Computed values

Within PBEsol ΔSCF on r²SCAN+rVV10 geometries, a surface Si atom (bonded to 3 Si, and to As of the adsorbate; 0.2 Å below the adsorbate-free surface's top heavy atom) beside reacted AsH3 (split into AsH2 (on Si) and H (on Si)) on bare Si(100) in the p(2×2) buckled-dimer reconstruction (coverage 0.85 per nm²) (remark: its lab check passed, but had no case like this; other products may be lower) is found to have a Si 2p3/2 binding energy (referenced to the vacuum level of the adsorbate-free surface, calibrated to one measured line) of 104.32 eV and a ΔE_B(Si 2p3/2) relative to the substrate line of -0.02 eV.